Simulation summary

When In on Zr's site in monoclinic ZrO2 (P21/c) (charge -1) is calculated with HSE06, the stretching force constant between In and O (the 4th nearest O) is 2.9 eV/Å² and the stretching force constant between In and O (the 6th nearest O) is 0.8 eV/Å².